Computed values

Task: estimate the r2SCAN+U result for CoInGa$_2$O$_6$ (cobalt indium gallium oxide) in C2/c.
Answer: mean Co spin magnetic moment including the spin polarization it induces 4 μB

Q: What does DFT (r2SCAN) give for PdRhF6 in P21/c?
A: The mean Pd spin magnetic moment including the spin polarization it induces is 1 μB.

Task: estimate the DFT (r2SCAN) result for the Ti-Co-Sn compound Ti$_4$CoSn in P4/mcc.
Answer: mean Ti spin magnetic moment including the spin polarization it induces 0.51 μB

Q: What does DFT (r2SCAN) give for CoAl2Se4 in R-3m?
A: The mean Co spin magnetic moment including the spin polarization it induces is 2.9 μB.

Q: What does DFT (r2SCAN) give for Sr$_3$Fe$_2$PdO$_9$ (strontium iron palladium oxide) in P$\bar{3}$m1?
A: The mean Fe spin magnetic moment including the spin polarization it induces is 4.03 μB.

Q: What does r2SCAN+U+rVV10 give for RbCoVCl6 in C2?
A: The mean Co spin magnetic moment including the spin polarization it induces is 3 μB and the mean V spin magnetic moment including the spin polarization it induces is 2 μB.

Task: estimate the r2SCAN+U result for MnVO4 in Cmcm.
Answer: mean Mn spin magnetic moment including the spin polarization it induces 4 μB

Task: estimate the DFT (r2SCAN) result for RbGdBeF$_6$ (rubidium gadolinium beryllium fluoride) in P2$_1$/m.
Answer: mean Gd spin magnetic moment including the spin polarization it induces 7 μB